Calculations on Fe substituting for V in ilmenite-type CuVO3 (space group R-3) (1 in 8) with r2SCAN+rVV10 yield a total spin moment ms of the cell of 3 μB and a largest local magnetic moment (spin contribution) of 3.810 μB. Calculations on the Ta-Fe-In compound TaFe4In (space group F-43m) with HSE06 yield a largest local magnetic moment (spin contribution) of 2.697 μB. With revPBE0, we obtain for Bi substituting for Te (site 2 of 5) in Ga3AlSeTe5 (space group Cm) (1 in 15) (remark: doubtful: a missing or small moment may come from starting with too little spin, or none) a total spin moment ms of the cell of 0.000 μB and a largest local magnetic moment (spin contribution) of 0.000 μB. With r2SCAN, we obtain for CrRh2Pt (space group P4/mmm) a density of states within about 0.4 eV of the Fermi energy of 1.056 states/eV per atom, a spin polarization near the Fermi level of 32.80 % and a largest local magnetic moment (spin contribution) of 2.850 μB. Calculations on the (001) surface plane of Cd3O2Cl2 (space group P21/c) (14.9 Å film) with r2SCAN yield a surface energy γ of 0.7 J/m^2. With LDA, we obtain for Cs3ScF6 (cesium hexafluoroscandate) (space group Fm-3m) an E_f of -3.5 eV atom⁻¹. With HSE06, we obtain for the (10-10) surface plane of Y-Zn-Ga compound YZn2Ga (space group P63/mmc) (7.4 Å film) a density of states within about 0.2 eV of the Fermi energy of 0.357 states/eV per atom. Calculations on the (10-10) surface plane of Sc-Ir-Rh-Sn compound Sc3IrRh2Sn3 (space group P-62m) (6.4 Å film) with HSE06 (remark: doubtful: it includes the strain energy of another functional's geometry) yield a surface energy γ of 1.5 J/m^2. With HSE06, we obtain for a Cd_In center in In2Se (indium(I) selenide) (space group P-3m1) (1 in 18) (remark: doubtful: it includes the strain energy of another functional's geometry) a substitutional energy of -0.1 eV. Calculations on a V_In^{0} center in indium copper gallium oxide InCuGa2O4 (space group C2/m) (32-atom cell) with r2SCAN yield an average displacement of first-nearest-neighbor atoms away from the defect site of -0.467 Å and a maximum displacement of a host atom from its unrelaxed position of 1.418 Å. Calculations on the (100) surface plane of W-Ru-Pt compound W2RuPt (space group I4/mmm) (5.8 Å film) with r2SCAN yield a density of states within about 0.2 eV of the Fermi energy of 0.947 states/eV per atom. With r2SCAN, we obtain for a V_Ti^{0} center (site 3 of 3) in Ti-Cu-Al compound TiCu2Al (space group P4mm) (48-atom cell) an average displacement of first-nearest-neighbor atoms away from the defect site of -0.086 Å and a maximum displacement of a host atom from its unrelaxed position of 0.256 Å. Calculations on Cd4SSe2Te (space group Amm2) with LDA yield a theoretical band gap of 0.0 eV. Calculations on the (0001) surface of Rh7Pt2 (space group P-31m) (19.8 Å film) with r2SCAN yield a surface energy γ of 2.4 J/m^2. Calculations on an In_Ru^{0} center in Ru-In compound RuIn2 (space group P4/mmm) (24-atom cell) with TPSS yield a density of states within about 0.4 eV of the Fermi energy of 0.449 states/eV per atom. With HISS, we obtain for the (110) surface of Sc4ZrZn (space group P4/mmm) (6.8 Å film) a work function φ of 3.2 eV. With PBEsol, we obtain for Si substituting for N (next to 2 Ga and 2 In) in In2Ga2AlN5 (space group Cm) (1 in 25) a theoretical energy separation between the highest filled and lowest empty states of 0.080 eV. Calculations on a slab cut parallel to the (001) plane of Co-Pt compound Co2Pt (about 11 Å thick, with Rh for the outermost Co) with PBEsol yield an average nearest-neighbor distance of 2.547 Å, a geometric thickness (center to center of the outermost atoms) of 9.080 Å and a dNN between a substituted site and the rest of the film of 2.553 Å. With r2SCAN, we obtain for Co6Ru3In2MgC3 (space group C2/m) (remark: doubtful: it includes the strain energy of another functional's geometry) an alloy formation enthalpy from the P4/mmm parent compounds MgRuCo2C and InRuCo2C of -8.762 meV per atom. With BEEF-vdW, we obtain for a Na_Sr center (site 2 of 2) in strontium ruthenium gallium oxide Sr4RuGaO8 (space group Cmmm) (12.5% Na) (remark: not the ground state) a total spin moment ms of the cell of 5 μB and a largest local magnetic moment (spin contribution) of 1.637 μB. Calculations on the (100) surface plane of Mg-Ni-In compound MgNiIn (space group Pnma) (12.8 Å film) with r2SCAN yield a theoretical band gap of 0.0 eV. Calculations on the (110) surface plane of Ni-Cu-Al compound Ni2CuAl (space group Pmmm) (6.2 Å film) with optPBE-vdW yield a work function φ of 5.0 eV. With HSE06, we obtain for a neutral Ga-on-Mg antisite in Mg3Y3PdGa2 (space group P31m) (27-atom cell, from the pure elements) (remark: doubtful: it includes the strain energy of another functional's geometry) an E_form of -0.8 eV. With BEEF-vdW, we obtain for the (010) surface plane of Cd5S3SeTe (space group Imm2) (8.5 Å film) an ionisation energy of 5.5 eV. With TM, we obtain for the Ca-Ir-Pd-Ga compound Ca2IrPd3Ga4 (space group C222) a density of states within about 0.4 eV of the Fermi energy of 0.428 states/eV per atom. Calculations on PbSiGe6 (space group I-4) with PET-OMat-S (machine-learned potential) yield an E_f of 0.1 eV atom⁻¹. Calculations on the In-Sn-Ga-Bi compound InSn5GaBi (space group P4/mmm) with GAM yield a density of states within about 0.4 eV of the Fermi energy of 0.547 states/eV per atom. Calculations on the (110) surface of ThSe (space group Pm-3m) (20.4 Å film) with r2SCAN yield an average nearest-neighbor distance of 3.140 Å, a geometric slab thickness excluding atomic radii of 18.12 Å and a closest atom–atom distance of 3.081 Å. With HSE06, we obtain for the (110) surface of MnGaB (space group Cmmm) (8.3 Å film) a density of states within about 0.2 eV of the Fermi energy of 0.273 states/eV per atom, a spin polarization near the Fermi level of -26.85 % and a largest local magnetic moment (spin contribution) of 3.305 μB. With HISS, we obtain for the (100) surface of LiYS2 (space group I41/amd) (10.8 Å film) an EA of 2.8 eV. With HSE06, we obtain for SnCd2GeAs4 (space group I-4) a theoretical lowest direct bandgap of 0.352 eV. Calculations on the (110) surface plane of Ta-Mn compound Ta3Mn (space group P4/mmm) (6.6 Å film) with BEEF-vdW (remark: doubtful: it includes the strain energy of another functional's geometry) yield a surface energy γ of 2.9 J/m^2.